First-principles data

r²SCAN+rVV10 gives polar orthorhombic (Pca21) Hf0.5Zr0.5O2 with Lu on 3.12% of the cation sites and Ta on 3.12% of the cation sites (stress-free, one quasi-random Hf15Zr15LuTaO64 cell, lowest unconstrained path found for polarization reversal in 32 formula units) a volume per cation site (at the transition state) of 33.49 Å³ and a calculated band gap (at the transition state) of 4.39 eV.
r²SCAN+rVV10 predicts that polar orthorhombic (Pca21) ZrO2 with Y on 6.25% of the cation sites and compensating vacancies on 1.56% of the O sites ((001) film at +2% biaxial strain, one quasi-random Zr30Y2O63 cell, uniform polarization reversal with the polar and spacer layers swapping roles) (remark: the band's highest image may be no saddle) has a volume per cation site (at the transition state) of 35.41 Å³ and a calculated band gap (at the transition state) of 3.83 eV.
r²SCAN+rVV10 predicts that orthorhombic Pca2₁ HfO2 ((011) film, εxx = εyy = +2%, lowest unconstrained switching pathway found, 32 f.u. switched) has a volume per cation site (at the transition state) of 33.66 Å³ and a calculated band gap (at the transition state) of 4.94 eV.
r²SCAN+rVV10 predicts that antipolar orthorhombic (Pbca) HfO2 with Se on 6.25% of the anion sites (relaxed lattice, Hf32O60Se4 simulation cell) has a volume per cation site of 34.51 Å³.